| compound | case | functional | remark | result |
|---|---|---|---|---|
| clean α-quartz SiO$_{2}$(0001), reconstructed with Si–O–Si bridges | C atom (bonded to 3 H and Al; one of 2 alike) of intact adsorbed AlMe2Cl, θ = 0.70 nm⁻² | HSE06 ΔSCF on r2SCAN+rVV10 geometries | not checked against measurements | core-level C 1s binding-energy shift (relative to C bonded to 3 H and Al in gaseous AlMe2Cl) -1.44 eV |
| a-HfO$_{2}$ functionalized with OH at 6.7 groups/nm² | C atom (in a molecule with no bond to the surface; bonded to 2 C; one of 2 alike) of intact adsorbed 3-hexyne, θ = 0.84 nm⁻² | PBEsol ΔSCF on r2SCAN+rVV10 geometries | not checked against measurements; one small patch, and a learned potential made the glass | core-level C 1s binding-energy shift (relative to C bonded to 2 C in gaseous hexyne) -0.79 eV |
| surface-hydroxylated (0001) α-Al$_{2}$O$_{3}$ (areal density of bridging OH = 15.3 nm⁻²) | C atom (in a molecule with no bond to the surface; bonded to 3 H and C) of intact adsorbed Pt(MeCp)Me3, θ = 0.73 nm⁻² | r2SCAN ΔSCF on r2SCAN+rVV10 geometries | not checked against measurements | core-level C 1s binding-energy shift (relative to C bonded to 3 H and C in gaseous Pt(MeCp)Me3) -1.00 eV; initial-state part of the C 1s shift (relative to C bonded to 3 H and C in gaseous Pt(MeCp)Me3) -0.17 eV; final-state (screening) part of the C 1s shift (relative to C bonded to 3 H and C in gaseous Pt(MeCp)Me3) -0.83 eV |
| bare Ru(0001) surface | C atom (in C8H24N4Ta; bonded to 3 H and N; one of 8 alike) of the adsorbed product of the step Ta(NMe2)5 → Ta(NMe2)4* + NMe2*, θ = 0.99 nm⁻² | RPBE ΔSCF on r2SCAN+rVV10 geometries | not checked against measurements; the product may have lower forms | core-level C 1s binding-energy shift (relative to C bonded to 3 H and N in gaseous Ta(NMe2)5, after adding the adsorbate-free surface's work function) -0.09 eV |